First-principles data

Task: estimate the r²SCAN result for ZnCu6O8 (Fm-3m, cubic).
Answer: elongation of the equilibrium shape 1, flatness of the equilibrium shape 1, mean surface energy of the equilibrium shape 0.75 J/m² and formation energy of a 5 nm particle -0.719 eV per atom

Q: What does r2SCAN+U give for W12CrIn11O48 (Fmmm, orthorhombic)?
A: The bulk modulus is 216 GPa.

Task: estimate the HSE06+D3 result for Hg2BF7 (R-3, rhombohedral).
Answer: calculated least direct gap 3.66 eV, calculated band gap with spin-orbit coupling 3.56 eV, density 5.42 g/cm³ and energy above competing phases 39 meV/atom

Task: estimate the HSE result for aluminium triiodide (P2_1/c, monoclinic).
Answer: calculated band gap 4.0 eV

Task: estimate the HSE06 with spin-orbit coupling where it matters, averaged at 300 K, over all directions result for MgZnBe2Te4 (P21).
Answer: mean hole mass in HSE06 0.53 mₑ

Task: estimate the r2SCAN+rVV10 result for Cr2Al2Se5 (P6_3/mmc, hexagonal) (remark: the magnetic order is undecided).
Answer: largest atomic moment 3.59 μB, magnetisation 0.46 T, size of the spin polarisation at Fermi level 100 % and lead of parallel spins over the best other order 0.0 meV per magnetic atom

Task: estimate the r²SCAN result for Zr2CaO2 (R-3m, rhombohedral).
Answer: volume 15 Å³/atom

Task: estimate the r²SCAN result for V2MgRb2Cs4O8Te (P-3m1, trigonal).
Answer: net magnetic moment 0.0 μB/atom

Task: estimate the r2SCAN+rVV10 result for GaCd3Cu8GdGe3Te4Se12 (Cm, monoclinic).
Answer: formation energy -0.4 eV/atom

Q: What does HSE give for Ca8W7TeO32 (P-4)?
A: The calculated band gap with spin-orbit coupling is 5.10 eV.

Q: What does r²SCAN give for a (3 0 1)-oriented surface of CaGeN2 (I-42d, tetragonal)?
A: The surface energy is 1.7 J/m2.

Task: estimate the r²SCAN result for WY6O12 (R-3, rhombohedral).
Answer: electronic permittivity by r2SCAN 4.21

Q: What does GGA-PBEsol give for hexagonal zirconium(II) oxide?
A: The net magnetic moment is 0.0 μB/atom.

Q: What does r2SCAN+rVV10 give for the (3-11) surface of Zn12Sn5Si7N24 (P1) (remark: may be polar)?
A: The surface energy is 2.1 J/m2.

Q: What does r²SCAN give for a (01-11)-oriented surface of Ir2ZrSr4O9 (P321, trigonal) (remark: may be polar)?
A: The surface energy is 1.4 J/m2.

Task: estimate the r²SCAN result for a (10-10)-oriented surface of RuFeP (P-62m, hexagonal).
Answer: surface energy 1.9 J/m2

Q: What does r2SCAN+U give for Mn8Sb16O33 (P1, triclinic)?
A: The Young's modulus is 55 GPa.

Q: What does r2SCAN+rVV10 give for KNa3Pb4Te2Se4 (R-3m)?
A: The density is 5.94 g/cm³, the energy above competing phases is 63 meV/atom and the cohesive energy is 3.15 eV/atom.

Task: estimate the r²SCAN result for Sc3C2 (C2/m, monoclinic) (remark: the magnetic order is undecided).
Answer: net magnetic moment 0.2 μB/atom

Q: What does r²SCAN give for Sr8MgGe4Ta3O24 (Pm-3m, cubic)?
A: The volume is 12 Å³/atom.

Task: estimate the HSEsol result for Bi2TeO6 (P2_12_12_1, orthorhombic).
Answer: formation energy -1.2 eV/atom

Q: What does r2SCAN+U give for Ca2CuMoO6 (P-1)?
A: The net magnetic moment is 0.0 μB/atom.

Q: What does HSE give for AlRhF6 (Fm-3m)?
A: The calculated least direct gap is 3.71 eV and the calculated band gap with spin-orbit coupling is 3.64 eV.

Q: What does r²SCAN give for Ti6Hf2N8Te (P-4m2, tetragonal)?
A: The formation energy is -1.8 eV/atom.